Calculated properties

* H-terminated AlN(0001), reaction NH2(g) + H* → NH3(g) (abstraction by a radical) at a surface Al atom, H coverage of 3/4 monolayer, surface supercell of 1.00 nm²: RPBE//r2SCAN+rVV10 (remark: r2SCAN+rVV10 missed its lab check on barriers; no saddle was found) overall energy barrier including desorption (largest rise from any state to a later one) 1.91 eV
* Ga vacancy with extra H near the interface of a-HfO<sub>2</sub> deposited on a-InGa<sub>3</sub>Zn<sub>2</sub>O<sub>8</sub>, d<sub>int</sub> = 3.0 Å (in a-InGa<sub>3</sub>Zn<sub>2</sub>O<sub>8</sub>, from interface #1): HSE06 (remark: one site in one model; the passivant doesn't stay bonded at the defect; the defect moves or rebonds away from this site; this method missed its lab check) 17O isotropic hyperfine interaction at the main spin-bearing atom, charge state +3 -43.0 MHz
* gas-phase reaction W(NtBu)2(OtBu)2 → W(NtBu)2(OH)(OtBu) + Me2C=CH2: r2SCAN-D4//PBE0-D3(BJ) (remark: not checked against measurements) ΔH(298 K) of reaction 77.6 kJ mol⁻¹
* hydroxylated bixbyite In2O3(111), with 3.4 bridging OH per nm², reaction O-H* + Si2Cl6 → O-Si(SiCl3)Cl2* + HCl (first ligand exchange; SiCl3 = trichlorosilyl), 1.78 nm² cell: ωB97M-V//r2SCAN+rVV10 (remark: not checked against measurements) E<sub>ads</sub> before reaction (negative = bound) -1.68 eV, energy of reaction from isolated reactants to isolated products, at the best site identified -1.35 eV